First-principles data

Compound	Space group	Case	Theory	Remark	CBM depth below vacuum [eV]
orthorhombic iron diselenide(101) surface	-	outermost layer Se, subsurface Fe, from the bulk band edges	DFT-HSE06	-	3.77
BaNi2S4	P21/m	(100) surface, ending in S over S and 2 Ni, from the bulk band edges	DFT-r2SCAN	-	4.66
defect chalcopyrite cadmium selenogallate(112) surface	I-4	outermost layer 1.5 Se (out of 2 Se), subsurface CdGa2, from the bulk band edges	DFT-HSE06	-	4.40
stannite copper cadmium tin sulphide(110) surface	I-42m	outermost layer Cu2S2, subsurface CdSnS2, from the bulk band edges	DFT-HSE06	-	5.13
WTeO6(01-12) surface	R-3	outermost layer a half-occupied layer of O, subsurface 2 O and WTe, from the bulk band edges	DFT-HSE06	-	6.03
Sr2AgAuO4(110) surface	C2/m	outermost layer a half-occupied layer of SrAg, subsurface O, from the bulk band edges	DFT-HSE06	-	0.46
SbAs3Te6(001) surface	P21/m	outermost layer Te, subsurface Te and As, from the bulk band edges	r²SCAN+rVV10	-	4.23
Cs3SmP2S8(101) surface	P21/c	outermost layer Cs (out of CsS), subsurface a half-occupied layer of S, S, S (out of CsS), CsS, 2 P (out of CsP2S), CsS (out of CsP2S), Sm, 2 S, Cs (out of CsS), 2 S, a half-occupied layer of S, S, S (out of CsS) and 2 S, from the bulk band edges	DFT-HSE06	4f levels left out	1.77
Zn2SnSiP4(110) surface	I-4	outermost layer ZnSnP2, subsurface P, from the bulk band edges	DFT-HSE06	-	3.71
KSbS2(010) surface	C2/c	outermost layer K, subsurface Sb, from the bulk band edges	DFT-HSE06	-	2.24
CdZnS2	P-4m2	(001) surface, ending in half a plane of Cd over S, from the bulk band edges	DFT-HSE06	-	3.37
MoSi2O6(100) surface	C2/c	outermost layer O, subsurface Mo, from the bulk band edges	DFT-HSE06	-	4.11